{"compound": "Ca3Ag3Au", "space_group": "R-3, #148", "method": "r2SCAN", "bare intraband plasma frequency ħω_p [eV]": 3.79, "lowest of the three principal unscreened plasma energies [eV]": 3.62, "ħω of the lowest plasmon [eV]": 9.83, "Q_LSP (−ε′/ε″) at 633 nm": 1.2, "solar absorptance at zero transmittance [%]": 27, "visible light transmittance of a 10 nm film [%]": 41}
{"compound": "K2GaAs2", "space_group": "P21/c, #14", "method": "r2SCAN+rVV10 shifted to the HSE06 gap", "calculated absorption onset relative to the band gap [eV]": 0.10, "photon energy hν at the 10 per micron onset of direct absorption [eV]": 2.29, "α_direct at λ = 589 nm [per μm]": 4.5, "limiting efficiency of a 0.5-micrometre-thick solar cell based on the direct absorption spectrum [%]": 22.8}
{"compound": "C12H10B2N2O2", "space_group": "P21/c, #14", "method": "r2SCAN+rVV10", "main component V_zz of the EFG tensor at B [×10²¹ V/m²]": 2.68, "B-site field-gradient asymmetry parameter": 0.91, "magnitude of the B quadrupole coupling constant [MHz]": 2.63, "highest B NQR frequency [MHz]": 1.48, "main component V_zz of the EFG tensor at O [×10²¹ V/m²]": 12.8, "O-site field-gradient asymmetry parameter": 0.08}
{"compound": "Sr5Au2Zn", "space_group": "I4/mcm, #140", "method": "r2SCAN", "d ln M/d ln V": -1.67, "hydrostatic bulk modulus [GPa]": 26.9}
{"compound": "K2CdPuS4", "space_group": "P2/m", "method": "r2SCAN+rVV10 shifted to the HSE06 gap", "long-wavelength refractive index": 2.38, "ε_∞": 5.68, "refractive index n (λ = 589 nm)": 2.23, "long-wavelength refractive-index anisotropy": 0.282, "birefringence at 589 nm": 0.190, "photon energy hν at the 1 per micron onset of direct absorption [eV]": 1.61}
{"compound": "Bi2Cu2O2TeSe", "space_group": "P4mm, #99", "method": "r2SCAN", "effective mass of electrons [m₀]": 0.28}
{"compound": "K3PrNd2S6", "space_group": "C2/m", "method": "r2SCAN+rVV10", "effective mass of electrons [m₀]": 0.56}
{"compound": "Ag2TiF6", "space_group": "P-31m", "method": "HSE06", "calculated minimum vertical gap between the valence and conduction bands [eV]": 4.62, "calculated band gap with SOC [eV]": 4.46}
{"compound": "Ba2NiF6", "space_group": "I4/mmm", "method": "r2SCAN+U", "electron DOS effective mass [m₀]": 7.5, "N_c at 300 K [cm⁻³]": 5.2e+20, "splitting between the lowest CB and the next like-spin CB [eV]": 0.38, "effective mass of a hole (m*_h) [m₀]": 14, "m_h* (DOS) [m₀]": 12, "effective density of states in the valence band at 300 K [cm⁻³]": 1e+21}
{"compound": "C12H12CuN2O6", "space_group": "Cc", "method": "r2SCAN+rVV10", "electron effective mass along a [m₀]": 35}
{"compound": "Hf3PdAl3", "space_group": "Cmcm, #63", "method": "r2SCAN", "calculated band gap with SOC [eV]": 0.00}
{"compound": "Rh2GeP", "space_group": "Pmc21", "method": "r2SCAN", "DOS(E_F) [per eV per atom]": 0.15}
{"compound": "WMo2Al8", "space_group": "C2/m, #12", "method": "r2SCAN", "interband part of Im ε(ω) at a photon energy of 0.5 eV": 4.6, "interband part of Im ε(ω) at a photon energy of 0.75 eV": 6.6, "interband part of Im ε(ω) at a photon energy of 1 eV": 8.4, "interband part of Im ε(ω) at a photon energy of 1.25 eV": 11, "interband part of Im ε(ω) at a photon energy of 1.5 eV": 13, "interband part of Im ε(ω) at a photon energy of 2 eV": 17}
{"compound": "dhcp Sm", "space_group": "P63/mmc", "method": "r2SCAN", "C11 [GPa]": 64.7, "C12 [GPa]": 26.6, "C13 [GPa]": 17.1, "C33 [GPa]": 73.3, "C44 [GPa]": 18.4}
{"compound": "LaFeN3", "space_group": "P-1, #2", "method": "r2SCAN", "DOS(E_F) [per eV per atom]": 0.074}
{"compound": "CsNa2TlCl6", "space_group": "R3, #146", "method": "r2SCAN+rVV10", "volume [Å³ per atom]": 28.2}
{"compound": "NaSrTaS4", "space_group": "P21/m, #11", "method": "r2SCAN+rVV10", "shortest Ta–S distance [Å]": 2.25, "shortest Na–S distance [Å]": 2.94, "shortest Sr–S distance [Å]": 2.96}
{"compound": "Y2Pd3Si2", "space_group": "C2/m", "method": "r2SCAN", "interband part of Im ε(ω) at a photon energy of 0.5 eV": 51, "interband part of Im ε(ω) at a photon energy of 0.75 eV": 47, "interband part of Im ε(ω) at a photon energy of 1 eV": 27, "interband part of Im ε(ω) at a photon energy of 1.25 eV": 19, "interband part of Im ε(ω) at a photon energy of 1.5 eV": 17, "interband part of Im ε(ω) at a photon energy of 2 eV": 16}
{"compound": "La7Ir2Sn2", "space_group": "Imm2, #44", "method": "r2SCAN", "main component V_zz of the EFG tensor at Sn [×10²¹ V/m²]": -6.87, "Sn-site field-gradient asymmetry parameter": 0.72}
{"compound": "FeAm4OS6", "space_group": "P63mc, #186", "method": "r2SCAN", "main component V_zz of the EFG tensor at Fe [×10²¹ V/m²]": 1.03, "Fe-site field-gradient asymmetry parameter": 0.00, "main component V_zz of the EFG tensor at O [×10²¹ V/m²]": 0.56, "O-site field-gradient asymmetry parameter": 0.00, "magnitude of the O quadrupole coupling constant [MHz]": 0.348, "highest O NQR frequency [MHz]": 0.104}
{"compound": "La3Co2Ga3", "space_group": "C2/m, #12", "method": "r2SCAN", "net magnetization [μB/atom]": 0.00}
{"compound": "K2Li2PaS4", "space_group": "C2/m, #12", "method": "r2SCAN shifted to the HSE06 gap", "calculated absorption onset relative to the band gap [eV]": 0.34, "photon energy hν at the 10 per micron onset of direct absorption [eV]": 4.91, "α_direct at λ = 589 nm [per μm]": 0.00, "limiting efficiency of a 0.5-micrometre-thick solar cell based on the direct absorption spectrum [%]": 7.5}
{"compound": "CrZrSnO6", "space_group": "P42nm, #102", "method": "r2SCAN+U", "C11 [GPa]": 281, "C12 [GPa]": 189, "C13 [GPa]": 161, "C33 [GPa]": 417, "C44 [GPa]": 75.4, "C66 [GPa]": 210}
{"compound": "Mo5B2P", "space_group": "I4/mcm, #140", "method": "r2SCAN", "bare intraband plasma frequency ħω_p [eV]": 5.00, "Q_LSP (−ε′/ε″) at 633 nm": 0.88, "solar absorptance at zero transmittance [%]": 29, "visible light transmittance of a 10 nm film [%]": 25, "bandwidth of hyperbolic dispersion [eV]": 0.00, "average interband ε₂ between 800 and 2500 nm": 75}